Within r²SCAN, Zr₃CoNi₂Al₃ (P-62m) is found to have a cell parameter a of 6.813 Å, a lattice parameter c of 3.530 Å, a volumetric mass density of 6.213 g/cm3, an average nearest-neighbor distance of 2.569 Å and a separation of the closest pair of atoms of 2.436 Å.

The (10-10) surface of RuB (P63/mmc) (4.9 Å film) was studied in HSE06, where its computed band gap Eg equals 0.0 eV.

PtCu₆ (R-3) was studied in PET-OMAD-S (machine-learned potential), where its B0 equals 162 GPa.

Within PET-MAD-S 1.6 (machine-learned potential), the Zn₂SnAs₃ (0 1 0) surface (Cc) (18.3-Å-thick slab) is found to have a γ_surf of 0.7 J/m².

the YRuCo₂Ga₄ (10-10) surface (R-3m) (4.7-Å-thick slab) was studied in PBEsol, where its γ_surf equals 1.7 J/m².

The Cu(Cd) defect in ordered Mg₀.₇₅Cd₀.₂₅O (Pmn2₁) (1 in every 4 substituted) was studied in r²SCAN, where its computed widest gap in the density of states around EF equals 1.054 eV and its computed energy separation between the highest filled and lowest empty states equals 0.779 eV.

Within HSE03, the Cd(Zn) defect in ZnInGa₃ (P1) (1 in every 5 substituted) is found to have an electronic DOS in a window of about ±0.4 eV centered on the Fermi energy of 0.325 states/eV per atom.

Within rVV10, a neutral Sn interstitial in Hf2Sn3S4Se6 (P3m1) (45-atom cell, from the pure elements) is found to have an energy of formation of 0.4 eV.

Within vdW-DF3-opt1, the In₃Se (11-20) surface (R-3m) (9.8-Å-thick slab) (remark: doubtful: it includes the strain energy of another functional's geometry) is found to have a γ_surf of 0.5 J/m².

ZrTi3Co4Ge4 (Pm) was studied in r²SCAN, where its volume per atom equals 14 Å³/atom.

NaRaAgAs₂ (F222) was studied in PBEsol, where its computed band gap Eg equals 0.0 eV.

Within v2-sregTM, a neutral Cu-on-W antisite (12-fold site) in W2RuCuAl4 (Pmm2) (32-atom cell) is found to have an electronic DOS in a window of about ±0.4 eV centered on the Fermi energy of 0.495 states/eV per atom.